{"compound": "wurtzite GaN", "space_group": "P63mc", "system": "Mn on Ga's site next to interstitial Li, in its lowest form at each charge", "method": "DD-r2SCAN", "remark": "not checked against measurements", "lowest principal value of the elastic dipole (positive if it expands the crystal) (charge 0) [eV]": 9.7, "middle principal value of the elastic dipole (positive if it expands the crystal) (charge 0) [eV]": 10.8, "highest principal value of the elastic dipole (positive if it expands the crystal) (charge 0) [eV]": 12.2}
{"compound": "monoclinic zirconium dioxide", "system": "Y–N complex (YZr–NO), most stable configuration of each charge state", "method": "HSE06", "remark": "the supercell may bias an open shell's anisotropy; not checked against measurements", "lowest principal value of the elastic dipole (positive if it expands the crystal) (charge +1, Fermi level at the valence band top) [eV]": 7.4, "middle principal value of the elastic dipole (positive if it expands the crystal) (charge +1, Fermi level at the valence band top) [eV]": 11.7, "highest principal value of the elastic dipole (positive if it expands the crystal) (charge +1, Fermi level at the valence band top) [eV]": 16.9}